Computed values

When an O vacancy defect near the interface of an amorphous Al2O3 film with a β-Ga2O3(-201) substrate (layer: amorphous Al2O3, distance from interface 1: 5.0 Å, bonded atoms: 3 Al) is calculated with TASK (remark: one site in one model; a lower structure may be missing; the same calculation in HSE06 missed its lab check), the effective U for charge state +1 is -1.10 eV. We ran TASK on a Ga vacancy near the interface between SiO2 and GaN(1-100) (at a depth of 0.6 Å in the GaN from interface 2, with 3 N + 1 O as nearest neighbors) (remark: one site in one model; a nearby site is lower; a lower state of another sort isn't counted; includes a wider rearrangement of the stack; not converged with the cell's size; the same calculation in HSE06 missed its lab check) and found that its effective U for charge state -1 is -1.28 eV and its effective U for charge state -2 is 0.61 eV. When a near-interfacial O_i defect in the Al2O3-on-4H-SiC(0001) structure (0.4 Å into the amorphous Al2O3 from interface 2, the C face, (000-1), of 4H-SiC against Al2O3, bonded to 3 Si at charge +2, bonded to 2 Al + 1 C at charge -2) is calculated with HISS (remark: one site in one model; includes a wider rearrangement of the stack; the defect moves or rebonds away from this site; its depth differs with its charge; the same calculation in HSE06 missed its lab check), the effective U for charge state +1 is -0.61 eV. We ran HISS on interstitial O near the a-HfO2/a-InGaZnO4 interface (1.1 Å into the amorphous HfO2 from interface 2, bonded to 1 Hf + 1 O + 1 Zn at charge +2, bonded to 3 Hf at charge -2) (remark: one site in one model; its depth differs with its charge; the same calculation in HSE06 missed its lab check) and found that its effective U for charge state +1 is -0.68 eV and its effective U for charge state 0 is 2.15 eV. We ran DFT-HSE06 on N replacing O near the interface of an amorphous Al2O3 layer on amorphous InGaZnO4 (layer: amorphous Al2O3, distance from interface 2: 1.4 Å, bonded atoms: 3 Al) (remark: one site in one model; includes a wider rearrangement of the stack; not converged with the cell's size; an unsure charge correction; this method missed its lab check) and found that its effective U for charge state +4 is 1.66 eV and its effective U for charge state +3 is -1.08 eV. We ran DFT-HSE06 on a near-interfacial C atom occupying one Si site in a stack of SiO2 on the polar planes of 4H-SiC (C-face (000-1) 4H-SiC/a-SiO2 interface 2, site 2.3 Å into the SiO2, bonded to 4 O) (remark: one site in one model; includes a wider rearrangement of the stack; involves a charge that breaks a bond of the interface's own; not converged with the cell's size; this method missed its lab check) and found that its effective U for charge state 0 is 3.07 eV and its effective U for charge state -1 is -0.47 eV. When W replacing Hf near the interface of an amorphous HfO2 layer on amorphous SiO2 (layer: amorphous HfO2, distance from interface 2: 0.3 Å, bonded atoms: 7 O) is calculated with TASK (remark: one site in one model; includes a wider rearrangement of the stack; not converged with the cell's size; the same calculation in HSE06 missed its lab check), the effective U for charge state -1 is -1.04 eV, the effective U for charge state -2 is 0.85 eV and the effective U for charge state -3 is 1.00 eV. We ran DFT-r2SCAN on an O vacancy near the interface of Hf0.5Zr0.5O2 on SiO2 on Si(001) (2.2 Å into amorphous SiO2 from interface 4, the lower (001) face of Si against SiO2, site bonded to 2 Si) (remark: one site in one model; a nearby site is lower; a lower state of another sort isn't counted; the same calculation in HSE06 missed its lab check) and found that its effective U for charge state +1 is 0.42 eV. When interstitial O near the interface of amorphous SiO2 on amorphous InGaZnO4 (model 2) (6.3 Å into the amorphous InGaZnO4 from interface 2, bonded to 1 Ga + 1 In + 1 Zn at charge +2, bonded to 1 Ga + 1 In + 1 Zn at charge -2) is calculated with DFT-r2SCAN (remark: one site in one model; the defect moves or rebonds away from this site; the same calculation in HSE06 missed its lab check), the effective U for charge state +1 is 0.34 eV. We ran DFT-HSE06 on an O vacancy near the interface of nitrided SiO2 on Si(001) (4.0 Å into the amorphous SiO2 from interface 1, at a site bonded to 2 Si) (remark: one site in one model; this method missed its lab check) and found that its effective U for charge state +1 is -1.90 eV. We ran TASK on an Al vacancy near the interface of a SiO2 layer on the polar faces of Al0.25Ga0.75N (interface 1 (SiO2 against metal-polar (0001) Al0.25Ga0.75N), 5.9 Å into Al0.25Ga0.75N, bonded to 4 N) (remark: one site in one model; a broken-symmetry spin state; the same calculation in HSE06 missed its lab check) and found that its effective U for charge state 0 is 0.52 eV. When Ga replacing Hf near the interface of an amorphous HfO2 layer on amorphous In3GaZn2O8 (layer: amorphous HfO2, distance from interface 1: 5.8 Å, bonded atoms: 6 O) is calculated with TASK (remark: one site in one model; involves a charge at which the stack's own anions bond to each other; the same calculation in HSE06 missed its lab check), the effective U for charge state 0 is -0.51 eV.